{"formula": "Sr2Ca2In2N", "sg": "I41/amd", "xc": "r2SCAN", "enthalpy of formation [eV atom⁻¹]": -0.71}
{"formula": "Ni4Pt5", "sg": "I4/mmm", "xc": "r2SCAN", "enthalpy of formation [eV atom⁻¹]": -0.08}
{"formula": "Ti2Ni2In", "sg": "P42/mnm", "xc": "r2SCAN", "enthalpy of formation [eV atom⁻¹]": -0.44}
{"formula": "TiNb5C5", "sg": "Cm", "xc": "r2SCAN", "enthalpy of formation [eV atom⁻¹]": -0.77}
{"formula": "Zr6PtPb2", "sg": "P-62m", "xc": "r2SCAN+rVV10", "enthalpy of formation [eV atom⁻¹]": -0.52}
{"formula": "AcTe3", "sg": "Cmcm", "xc": "rev-vdW-DF2", "enthalpy of formation [eV atom⁻¹]": -1.09}
{"formula": "Y16TiMo15O48", "sg": "P-1", "xc": "r2SCAN+U", "enthalpy of formation [eV atom⁻¹]": -3.00}
{"formula": "Cr3GaC2", "sg": "P63/mmc", "case": "spin-paired calculation", "xc": "r2SCAN", "enthalpy of formation [eV atom⁻¹]": 0.08}
{"formula": "Sc3VO6", "sg": "R-3", "xc": "r2SCAN+rVV10", "enthalpy of formation [eV atom⁻¹]": -3.60}
{"formula": "HgS2", "sg": "Pa-3", "xc": "HSE06", "enthalpy of formation [eV atom⁻¹]": 0.00}
{"formula": "ZrVIr", "sg": "Amm2", "xc": "r2SCAN", "enthalpy of formation [eV atom⁻¹]": -0.67}
{"formula": "AgIn3As2Te2", "sg": "P-4m2", "xc": "HSE06+D3", "enthalpy of formation [eV atom⁻¹]": -0.28}
{"formula": "Hf3Ni5", "sg": "Cmcm", "xc": "r2SCAN", "enthalpy of formation [eV atom⁻¹]": -0.47}
{"formula": "DyPd2Si2", "sg": "I4/mmm", "xc": "r2SCAN", "enthalpy of formation [eV atom⁻¹]": -0.98}
{"formula": "Li2GeF6", "sg": "P321", "xc": "r2SCAN", "enthalpy of formation [eV atom⁻¹]": -2.96}
{"formula": "Cu6Zn3Sn3Se4S8", "sg": "Cm", "xc": "HSE06", "enthalpy of formation [eV atom⁻¹]": -0.56}
{"formula": "BiI3-type VBr3", "xc": "r2SCAN+rVV10", "enthalpy of formation [eV atom⁻¹]": -1.16, "measured": "formation enthalpy = -446 kJ/mol (hexagonal, 298 K)"}
{"formula": "Fe6Sn23", "sg": "Fm-3m", "xc": "r2SCAN", "enthalpy of formation [eV atom⁻¹]": 0.24}
{"formula": "Hf3Te2", "sg": "I4/mmm", "xc": "rev-vdW-DF2", "enthalpy of formation [eV atom⁻¹]": -0.60}
{"formula": "NaLa3GeMo3O16", "sg": "P-4", "xc": "HSE06", "enthalpy of formation [eV atom⁻¹]": -2.58}
{"formula": "Cu8As", "sg": "Cmcm", "xc": "r2SCAN", "enthalpy of formation [eV atom⁻¹]": 0.04}
{"formula": "Hf6RuPb2", "sg": "P-62m", "xc": "r2SCAN", "enthalpy of formation [eV atom⁻¹]": -0.26}
{"formula": "Nb2MoRu", "sg": "Fm-3m", "xc": "r2SCAN", "enthalpy of formation [eV atom⁻¹]": -0.28}
{"formula": "PtSO4", "sg": "C2/c", "xc": "r2SCAN", "enthalpy of formation [eV atom⁻¹]": -0.96}